Computed values

At the collision-limit rate theory on ωB97M-V//ωB97X-D3(BJ) level, the gas-phase reaction ScBrF₂ + HF → ScF₃ + HBr (remark: this method missed its lab check on rates; no saddle was found, and the real rate may be far lower) shows a log10 rate constant (upper bound, cm3 molecule-1 s-1, 100 °C, high-P limit) of -9.3, a log10 rate constant (upper bound, cm3 molecule-1 s-1, 200 °C, high-P limit) of -9.3, a log10 rate constant (upper bound, cm3 molecule-1 s-1, 300 °C, high-P limit) of -9.2 and a log10 rate constant (upper bound, cm3 molecule-1 s-1, 400 °C, high-P limit) of -9.2.
At the r2SCAN meta-GGA level, the chlorine-on-oxygen substitutional defect in amorphous indium-gallium-zinc oxide (In:Ga:Zn molar ratio of 10:1:1) (O site, pre-defect bonds 1.86/1.87 Å to Ga and 1.97 Å to Zn, EF = EC, vs. ½Cl₂ and ½O₂) (remark: a learned potential made the glass; not checked against measurements; one site in one model) shows an energy required to form the defect in charge state +1 of 0.69 eV.
At the DD-r²SCAN level, Li replacing Ga adjacent to Zn replacing Ga in monoclinic Ga₂O₃ (energetically preferred configuration in each charge state) (remark: the pair may not be bound; the supercell may bias an open shell's anisotropy; not checked against measurements) shows an algebraically smallest eigenvalue of Pij, the elastic dipole tensor, in the -2 charge state with EF at the valence-band edge (positive if the crystal expands) of 6.0 eV, an intermediate principal component of the defect elastic dipole in charge state -2, Fermi energy at the valence-band maximum, positive for a defect that expands the host of 7.6 eV and a largest eigenvalue of the defect force-dipole tensor at charge -2, with the Fermi level at the valence band edge (positive when the defect expands the lattice) of 9.1 eV.
According to transition-state theory on ωB97M-V//r²SCAN+rVV10, the reaction C2H5* + H* → C2H6(g) (recombinative desorption) at two bonded surface atoms (Al-C2H5 and As-H) on AlAs (110) surface, otherwise clean (periodic surface cell, 1.36 nm²) (remark: r2SCAN+rVV10 missed its lab check on barriers; a higher saddle may lie on the way) has a log10[k(400 °C)/s⁻¹] of 1.6, a log10[k(550 °C)/s⁻¹] of 3.7 and a log10[k(700 °C)/s⁻¹] of 5.1.
At the r2SCAN meta-GGA level, an extra Ge atom in PSG with P:Si = 1:8 (mean over the most stable site of each cell) (remark: not checked against measurements; the glass is a bond-switching model) shows a (0/+2) CTL above the VBM of 2.34 eV.
At the DD-PBE0 on HSE06 geometries level, La replacing Zr in zircon (ZrSiO₄) (charge 0, spin 1/2, about C1 symmetry, nucleus: Si with 4 O at 1.61 to 1.66 Å, 2.86 Å from the atom with the most spin) (remark: the defect's images may have set the spin's place; the isotropic part lacks core polarization) shows an isotropic part of the ²⁹Si hyperfine tensor of 12.8 MHz and a ²⁹Si anisotropic HFCC A_aniso (A∥ = A_iso + 2A_aniso) of -0.55 MHz.
At the HSE06 hybrid DFT level, Cu substituting for Ga, with H added, near the a-SiO₂/a-InGaZnO₄ interface (2.8 Å into the a-InGaZnO₄ from interface 1) (remark: one site in one model; includes a wider rearrangement of the stack; not checked against measurements) shows a H binding energy at fixed charge state q = -1 (free-atom reference, positive = bound) of 2.78 eV, an energy released on binding a free H atom, with the Fermi level at mid-gap of amorphous InGaZnO₄ of 4.39 eV and an energy required to remove the H atom to a free atom, with the Fermi level at the CBM of amorphous InGaZnO₄ of 3.08 eV.
According to PBEsol ΔSCF on HSE06 geometries, an O atom (bonded to 2 Si at 1.63 to 1.64 Å with an angle of 135°; 2.8 Å from the defect's centre; 4.4 Å into the amorphous Si4O5N2 from the other interface) at an O vacancy (charge 0; 4.2 Å into the amorphous Si4O5N2 from the interface) in a stack of Si4O5N2 on Si(001) (remark: atoms' shifts narrowly missed their lab check; one small model of the interface) has an O 1s binding energy shift relative to the average inside the defect-free amorphous Si₄O₅N₂ of -0.34 eV, an oxygen 1s chemical shift excluding final-state screening, referred to the average photoemission line inside the amorphous Si₄O₅N₂ film without the defect of -0.06 eV and an O 1s binding energy shift arising from final-state effects, relative to the average line inside the amorphous Si₄O₅N₂ in the absence of the defect of -0.28 eV.
At the harmonic transition-state theory on RPBE//rev-vdW-DF2 level, Ir(hfac)(CO)₂* → Ir(hfac)(CO)* + CO* on Ir(211) with 2.2 Si atoms nm⁻² preadsorbed (1.82 nm² cell, hfac: hexafluoroacetylacetonate) (remark: may be too fast, as any rise to the separated fragments isn't counted) shows a 200 °C forward rate constant, log10(k/s⁻¹) of 12.0, a 300 °C forward rate constant, log10(k/s⁻¹) of 12.2, a 400 °C forward rate constant, log10(k/s⁻¹) of 12.4 and a common logarithm of the reaction probability per molecule striking the surface from the gas at 300 °C of -0.5.
At the ωB97X-D3(BJ) level, the gas-phase ligand exchange Ni(Me-amd)2 + SiH2Cl2 → Ni(Me-amd)Cl + SiH2ClN(C(CH3)(NCH3))(CH3) (Me-amd: N,N'-dimethylacetamidinate) shows a relative entropy of the step-2-of-2 transition state with respect to the separated reactants at 298 K and 1 bar, triplet pathway of -179.9 J/(mol K) and a ΔZPE‡ of step 2 of 2, triplet, vs. separated reactants of 5.3 kJ/mol.
According to DFT (PBEsol), the band of the rock of CH3 bonded to C (mixed with the C-C stretch of CH2 bonded to C and Si; wag of CH2 bonded to C and Si; one mode per cell) at the reacting site after the step O-H* + O-Si(nPr)Cl2* → (O)2Si(nPr)Cl* + HCl (earlier: Si(nPr)Cl3 binds at O-H and loses Cl as HCl) on amorphous SiO2 with 4.1 OH per nm² (1.5 nm² cell) (remark: such values missed their lab check in r2SCAN+rVV10; one small patch, and a learned potential made the glass; the product may have lower forms) has a harmonic vibrational frequency of 1059 cm^-1.
At the r2SCAN meta-GGA level, Sb replacing Si at the coincidence heterointerface of the tetragonal polymorph of MoSi₂, (110) face, and the Ta-terminated (0001) face of WC-prototype TaN (most compressed Si site, solute density 1/0.71 nm⁻², coincidence cell 4:9, twist 0.1°, ε(TaN) = 2.8%, 2.5%) (remark: not checked against measurements; an idealized interface, with no sites tried inside the TaN) shows an E_seg relative to a substitutional site in bulk MoSi₂ (negative if bound) of 0.38 eV.